DFT results

DFT-PBEsol run on KCdP [P4/nmm] (remark: without LO-TO splitting) finished: top zone-centre optical mode = 254 cm^-1
DFT-r2SCAN run on Rb2AgF3 [Immm] finished: volume = 19.4 Å3/atom
DFT-PBEsol run on CdSnO3 [R3c] (remark: doubtful) finished: static relative permittivity = 16.3
rVV10 run on HfMoS3Te [P3m1], +1.6% biaxial strain in the (0001) plane finished: volume = 22.8 Å3/atom